First-principles data

| compound | symmetry | case | method | lattice constant a [Å] | lattice constant b [Å] | lattice constant c [Å] | mean distance from the doped site to its 4 nearest neighbours [Å] | change in volume per atom [%] |
|---|---|---|---|---|---|---|---|---|
| GaAlP2 | Pmm2 | Si substituting for Al (site 1 of 2), 8.33% Si | r²SCAN | 3.851 | 11.66 | 5.419 | 2.285 | -0.664 |